Calculated properties

BaAl2Sn2 intermetallic (P4/nmm, No. 129), neutral Al on the Sn site (Al_Sn) (4-fold site), calculated in a cell of 30 atoms | HSE06 | DOS near EF (about ±0.4 eV) 0.306 states/eV per atom
TiV4Cr intermetallic (C2/m, No. 12), neutral Ti vacancy defect (Va_Ti), calculated in a cell of 24 atoms | PBEsol | DOS near EF (about ±0.4 eV) 1.504 states/eV per atom
AgCu2 (Cm), neutral Cu-on-Ag antisite (site 1 of 3), 36-atom cell | PBEsol | DOS near EF (about ±0.4 eV) 0.299 states/eV per atom
TlInTe (Cmc21) | r2SCAN | DOS near EF (about ±0.4 eV) 0.221 states/eV per atom
VRu2Ga (P42/mmc) | optB88-vdW | DOS near EF (about ±0.4 eV) 0.498 states/eV per atom
IrCoNi2Al4 (R-3m) | r2SCAN-L | DOS near EF (about ±0.4 eV) 0.448 states/eV per atom | spin polarization P close to the Fermi level -23.81 % | maximum local spin moment 0.901 μ_B
orthorhombic copper germanium selenide (Imm2, No. 44), Ru replacing Cu (Ru_Cu), site fraction 1/10 | r2SCAN+rVV10 | DOS near EF (about ±0.4 eV) 0.256 states/eV per atom
Fe4Pt5Ni4 intermetallic (P-1, No. 2), neutral Fe vacancy defect (Vac_Fe), calculated in a cell of 26 atoms | r2SCAN | DOS near EF (about ±0.4 eV) 0.690 states/eV per atom | spin polarization P close to the Fermi level -56.75 % | total magnetization of the cell 32.86 μ_B | maximum local spin moment 3.403 μ_B
MgIn12Sn3 (P4/mmm), neutral Sn-on-In antisite (site 4 of 5), 32-atom cell | PBEsol | DOS near EF (about ±0.4 eV) 0.437 states/eV per atom
Sc2Co12P7 (P-6), neutral Co-on-Sc antisite (12-fold site), 42-atom cell | PBEsol (remark: doubtful: the average over energy may be far from the value at the Fermi level itself, and can even change the other way) | DOS near EF (about ±0.4 eV) 0.766 states/eV per atom | spin polarization P close to the Fermi level -0.51 %
LaCu4P3 (P4/mmm), As substituting for P (4-fold site), 1 in 12 | HSE06 | DOS near EF (about ±0.4 eV) 0.253 states/eV per atom
scandium iron silicide (Sc3FeSi3) (C2/m, No. 12) | HSE06 | DOS near EF (about ±0.4 eV) 0.411 states/eV per atom